{"formula": "Zr-Al compound Zr2Al3", "sg": "P4/m, tetragonal", "case": "(110) surface plane, 9.4-Å-thick slab", "xc": "r²SCAN", "electronic density of states near the Fermi level (within about 0.2 eV) [states/eV per atom]": 0.696}
{"formula": "TiAg2", "sg": "P6/mmm", "case": "(10-11) surface, 11.1 Å film", "xc": "r²SCAN", "electronic density of states near the Fermi level (within about 0.2 eV) [states/eV per atom]": 0.864}
{"formula": "MoSi2-type Au2Al", "sg": "I4/mmm", "case": "(100) surface, 11.7 Å film", "xc": "DFT-LDA", "electronic density of states near the Fermi level (within about 0.2 eV) [states/eV per atom]": 0.281}
{"formula": "Mg4AuZn3", "sg": "R-3m", "xc": "BEEF-vdW", "electronic density of states near the Fermi level (within about 0.2 eV) [states/eV per atom]": 0.299}
{"formula": "Pt-Al compound Pt8Al", "case": "(100) surface slab, approximately 8 Å thick, {110} in cubic notation, with nickel replacing the outermost platinum", "xc": "HSE", "electronic density of states near the Fermi level (within about 0.2 eV) [states/eV per atom]": 0.360, "spin polarisation near the Fermi level [%]": -3.25, "highest spin moment of any atom [Bohr magnetons]": 1.462}
{"formula": "Nb-Mo compound Nb2Mo", "sg": "I4/mmm, tetragonal", "case": "(001) surface plane, 14.6-Å-thick slab", "xc": "SG4", "electronic density of states near the Fermi level (within about 0.2 eV) [states/eV per atom]": 1.015}
{"formula": "Mg-Sc-Zn-In compound MgScZnIn", "sg": "F-43m, cubic", "case": "(110) surface plane, 21.6-Å-thick slab", "xc": "r²SCAN", "remark": "doubtful", "electronic density of states near the Fermi level (within about 0.2 eV) [states/eV per atom]": 0.374}
{"formula": "Ti-Ru-Rh-Zn compound TiRuRhZn", "case": "(110) surface slab, thickness t ≈ 9 Å", "xc": "HSE", "electronic density of states near the Fermi level (within about 0.2 eV) [states/eV per atom]": 0.437}
{"formula": "Ba-Ni-Ga compound BaNi2Ga2", "sg": "I4/mmm, tetragonal", "xc": "r2SCAN+rVV10", "electronic density of states near the Fermi level (within about 0.2 eV) [states/eV per atom]": 0.611}
{"formula": "BaPdAs", "sg": "P-6m2", "case": "(11-20) surface, 6.5 Å film", "xc": "GGA-PBEsol", "electronic density of states near the Fermi level (within about 0.2 eV) [states/eV per atom]": 1.065}
{"formula": "Zr-Cu-Ga compound ZrCu2Ga", "sg": "P63/mmc, hexagonal", "case": "(10-10) surface plane, 10.8-Å-thick slab", "xc": "r²SCAN", "electronic density of states near the Fermi level (within about 0.2 eV) [states/eV per atom]": 0.433}
{"formula": "FePd5", "case": "(010) film, about 11 Å thick, with Ni for the outermost Pd", "xc": "r²SCAN", "remark": "doubtful", "electronic density of states near the Fermi level (within about 0.2 eV) [states/eV per atom]": 0.743}
{"formula": "ordered YGa0.2Al0.8", "sg": "P4/mmm, tetragonal", "xc": "r²SCAN", "electronic density of states near the Fermi level (within about 0.2 eV) [states/eV per atom]": 0.342}
{"formula": "Nb2W2Mo", "sg": "Fmm2", "case": "(010) surface, 4.5 Å film", "xc": "GGA-PBEsol", "electronic density of states near the Fermi level (within about 0.2 eV) [states/eV per atom]": 1.157}
{"formula": "YNi6Ge6 (yttrium nickel germanide)", "sg": "P6/mmm, hexagonal", "case": "(10-11) surface plane, 11.5-Å-thick slab", "xc": "r²SCAN", "electronic density of states near the Fermi level (within about 0.2 eV) [states/eV per atom]": 0.615}
{"formula": "Y3MnAl3Ge2 (yttrium manganese aluminum germanide)", "sg": "P-62m, hexagonal", "case": "(10-10) surface plane, 6.0-Å-thick slab", "xc": "MS0", "remark": "not the ground state", "electronic density of states near the Fermi level (within about 0.2 eV) [states/eV per atom]": 0.466, "spin polarisation near the Fermi level [%]": -40.68, "highest spin moment of any atom [Bohr magnetons]": 3.330}